DFT results

Formula; Case; Functional; Remark; Result
4-methylamino-3-penten-2-one adsorbed on bare Cu(111); coverage 1.14 per nm², intact; r2SCAN+rVV10; -; "net Bader charge of the adsorbate -0.05 e; ΔΦ -1.56 eV"
hydroxylated α-Al₂O₃(0001) (15.3 bridging OH per nm²) with adsorbed SiH₃(NiPr₂); molecularly adsorbed at 0.73 per nm²; r2SCAN+rVV10; -; "net Bader charge of the adsorbate 0.01 e; change in vacuum level on adsorption 0.33 eV"
NbCl5 adsorbed on bare TiN(100); coverage 0.86 per nm², intact; r2SCAN+rVV10; -; "net Bader charge of the adsorbate -1.27 e; ΔΦ 2.29 eV; unsigned net spin moment of the adsorbate by Hirshfeld population analysis 0.95 μB"
CO2 adsorbed on bare cubic TaN(100), distorted; coverage 0.65 per nm², intact; r2SCAN+rVV10; "the thin slab distorts; the surface is metastable, as it has a lower form; a bond of the surface opens"; "net Bader charge of the adsorbate -1.02 e; ΔΦ 0.59 eV"
SiH3(NEt2) adsorbed on Ru(0001), with a quarter layer of O in hcp hollows (2×2); molecularly adsorbed at 0.99 per nm²; r2SCAN+rVV10; at best metastable, as a reacted form is lower in r2SCAN+rVV10; "net Bader charge of the adsorbate 0.16 e; ΔΦ -0.95 eV"
CCHCHCC adsorbed on the Mo(111) surface; -; rev-vdW-DF2; -; "net Bader charge of the adsorbate -2.46 e; ΔWF on adsorption, 1.2 nm² per adsorbate -0.10 eV; harmonic ν_max of the adsorbate 3044 cm⁻¹"
adsorbed CH₂CH(O)CH₂NC on the Ni-terminated (100) surface of δ-Ni₂Si (axis convention b < a < c); -; rev-vdW-DF2; -; "net Bader charge of the adsorbate -1.11 e; ΔWF on adsorption, 1.05 nm² per adsorbate -0.63 eV; harmonic ν_max of the adsorbate 2989 cm⁻¹"
CCN on Si-terminated Mo₃Si(110); -; rev-vdW-DF2; -; "net Bader charge of the adsorbate -1.88 e; ΔWF on adsorption, 1.35 nm² per adsorbate 0.21 eV; harmonic ν_max of the adsorbate 1860 cm⁻¹"
Mo(CO)₆ on a suspended single layer of MoS₂; molecularly adsorbed at 0.72 per nm²; r2SCAN+rVV10; -; "net Bader charge of the adsorbate -0.02 e; change in vacuum level on adsorption -0.03 eV"
MeSH adsorbed on bare CoSi2(111), ending in a Si-Co-Si trilayer; coverage 0.91 per nm², intact; r2SCAN+rVV10; -; "net Bader charge of the adsorbate 0.09 e; ΔΦ -0.87 eV"
B2* on Ni/Si-terminated NiSi(111); -; rev-vdW-DF2; -; "net Bader charge of the adsorbate -1.85 e; ΔWF on adsorption, 1.16 nm² per adsorbate 0.05 eV; harmonic ν_max of the adsorbate 1006 cm⁻¹"
RuO4 adsorbed on bare monoclinic HfO2(-111); coverage 0.76 per nm², intact; r2SCAN+rVV10; the gap nearly closes, so it's sensitive to the cell and method; "net Bader charge of the adsorbate -0.26 e; change in vacuum level on adsorption -0.05 eV"
C₂H₂ adsorption on Si(100)-2×1 with a single H on each atom of every dimer; molecularly adsorbed at 0.85 per nm²; r2SCAN+rVV10; "at best metastable, as a reacted form is lower in r2SCAN+rVV10; some Bader basins are ill defined"; net Bader charge of the adsorbate 0.00 e
HI adsorbed on bare Co(0001); coverage 1.19 per nm², intact; r2SCAN+rVV10; at best metastable, as a reacted form is lower in r2SCAN+rVV10; "net Bader charge of the adsorbate 0.06 e; ΔΦ -0.90 eV; unsigned net spin moment of the adsorbate by Hirshfeld population analysis 0.03 μB"
Co(CH₂CHCH₂)* on Co/Si-terminated CoSi(100); -; rev-vdW-DF2; -; "net Bader charge of the adsorbate -0.34 e; ΔWF on adsorption, 1.17 nm² per adsorbate -0.34 eV; harmonic ν_max of the adsorbate 3102 cm⁻¹"
cyclo[CH₂CH₂CH₂CHCHCH] on Ru/Si-terminated CsCl-type RuSi(110); -; rev-vdW-DF2; -; "net Bader charge of the adsorbate -0.22 e; ΔWF on adsorption, 0.97 nm² per adsorbate -0.79 eV; harmonic ν_max of the adsorbate 3040 cm⁻¹"
CH3CH2C adsorbed on Si-terminated ZrSi2(021) (axes c < a < b); -; rev-vdW-DF2; -; "net Bader charge of the adsorbate -1.70 e; ΔWF on adsorption, 0.92 nm² per adsorbate -0.45 eV; harmonic ν_max of the adsorbate 3002 cm⁻¹"
TaBr₅ on the (101) face of low-cristobalite SiO₂ bearing 4.9 single silanol groups per nm²; molecularly adsorbed at 0.61 per nm²; r2SCAN+rVV10; -; "net Bader charge of the adsorbate 0.01 e; change in vacuum level on adsorption 0.22 eV"
CH3N adsorbed on Rh(111); -; rev-vdW-DF2; -; "net Bader charge of the adsorbate -0.40 e; ΔWF on adsorption, 1.01 nm² per adsorbate -0.55 eV; harmonic ν_max of the adsorbate 2993 cm⁻¹"
HfCp2Me2 adsorbed on β-Si3N4(0001) with 6.0 F and 6.0 NH per nm²; coverage 0.67 per nm², intact; r2SCAN+rVV10; at best metastable, as a reacted form is lower in r2SCAN+rVV10; "net Bader charge of the adsorbate 0.04 e; change in vacuum level on adsorption -0.09 eV"
Al(C₂H₅)F* on Al/Rh-terminated RhAl(110); -; rev-vdW-DF2; -; "net Bader charge of the adsorbate 0.36 e; ΔWF on adsorption, 1.01 nm² per adsorbate -0.14 eV; harmonic ν_max of the adsorbate 2975 cm⁻¹"
BF₂ adsorbed on the Ir(111) surface; -; rev-vdW-DF2; -; "net Bader charge of the adsorbate 0.08 e; ΔWF on adsorption, 1.03 nm² per adsorbate 0.31 eV; harmonic ν_max of the adsorbate 1248 cm⁻¹"
PH adsorbed on Al/Ir-terminated IrAl(110); -; rev-vdW-DF2; -; "net Bader charge of the adsorbate -0.29 e; ΔWF on adsorption, 1.02 nm² per adsorbate -0.02 eV; harmonic ν_max of the adsorbate 1854 cm⁻¹"
CHC* on Al/Co-terminated CoAl(110); -; rev-vdW-DF2; -; "net Bader charge of the adsorbate -1.48 e; ΔWF on adsorption, 0.91 nm² per adsorbate -0.12 eV; harmonic ν_max of the adsorbate 3025 cm⁻¹"
Co(CO)3(NO) adsorbed on bare anatase TiO2(101); coverage 0.86 per nm², intact; r2SCAN+rVV10; -; "net Bader charge of the adsorbate 0.00 e; change in vacuum level on adsorption -0.64 eV"
atomic H adsorbed on Al-terminated θ-CuAl2(001); -; rev-vdW-DF2; -; "net Bader charge of the adsorbate -0.71 e; ΔWF on adsorption, 1.46 nm² per adsorbate 0.16 eV; harmonic ν_max of the adsorbate 1714 cm⁻¹"
NbCp adsorbed on Si-terminated NbSi2(10-12); -; rev-vdW-DF2; -; "net Bader charge of the adsorbate 0.70 e; ΔWF on adsorption, 1.53 nm² per adsorbate -0.60 eV; harmonic ν_max of the adsorbate 3158 cm⁻¹"
W(NtBu)2(NMe2)2 adsorbed on fluorinated β-Ga2O3(010), with 2.9 terminal F and 8.7 bridging F per nm²; molecularly adsorbed at 0.49 per nm²; r2SCAN+rVV10; the surface is metastable, as it has a lower form; "net Bader charge of the adsorbate 0.48 e; change in vacuum level on adsorption -1.31 eV"
CCC adsorbed on Si-terminated MnP-type RhSi(011) (axes b < a < c); -; rev-vdW-DF2; -; "net Bader charge of the adsorbate -1.83 e; ΔWF on adsorption, 1.58 nm² per adsorbate 0.14 eV; harmonic ν_max of the adsorbate 1676 cm⁻¹"
Mo(CO)6 adsorbed on Ge(100)-(2×1), with one H on each dimer atom; coverage 0.78 per nm², intact; r2SCAN+rVV10; -; "net Bader charge of the adsorbate -0.06 e; change in vacuum level on adsorption 0.00 eV"
CHNH₂* on Hf/N-terminated HfN(100); -; rev-vdW-DF2; -; "net Bader charge of the adsorbate -0.86 e; ΔWF on adsorption, 1.03 nm² per adsorbate -0.08 eV; harmonic ν_max of the adsorbate 3417 cm⁻¹"
Si2 adsorbed on Si-terminated NiSi2(111); -; rev-vdW-DF2; "an adsorbate's atoms are at most weakly bonded to each other; some starts fell apart, so it may be short-lived"; "net Bader charge of the adsorbate 0.41 e; ΔWF on adsorption, 1.15 nm² per adsorbate 0.05 eV; harmonic ν_max of the adsorbate 293 cm⁻¹"